hybrid DFT (HSE06) gives BiPa$_{2}$S$_{6}$ (P$\bar{1}$, No. 2) a calculated VBM–CBM gap of 0.61 eV.
hybrid DFT (HSE06) gives PbHfO$_{4}$ (P2/c, No. 13) a calculated VBM–CBM gap of 3.18 eV.